Computed values

At the ωB97X-D3(BJ) level, gaseous InHF2 (name: difluorohydridoindium) shows a zero-point vibrational energy of 0.260 eV. According to r2SCAN meta-GGA, Co at the Σ3 (111)[1-10] symmetric tilt grain boundary in bcc Nb (one solute atom per 0.76 nm²) (remark: this method missed its lab check; a lower structure of the clean boundary exists) has a minimum segregation energy over all sites, relative to a substitutional site in bulk Nb (negative if bound) of -0.99 eV.